{"formula": "SrZrF₆", "sg": "Cmme, no. 67", "case": "S substitutional on F, Wyck. pos. 8m, x/a = 0, y/b = 0.08, z/c = 0.15", "xc": "HSE", "remark": "further charges may be stable", "trap level Et − Ev (+/3+) [eV]": 3.41, "trap depth Ec − Et (+/3+) [eV]": 5.31, "trap level Et − Ev (0/+) [eV]": 4.27, "trap depth Ec − Et (0/+) [eV]": 4.45, "trap level Et − Ev (-/0) [eV]": 4.30, "trap depth Ec − Et (-/0) [eV]": 4.42}
{"formula": "Ru₃Al₂Si₃", "sg": "P1̄, no. 2", "case": "Ru self-interstitial", "xc": "r2SCAN with HSE06 band edges", "no. of unpaired electrons for defect charge +1": 1, "no. of unpaired electrons for defect charge -1": 1}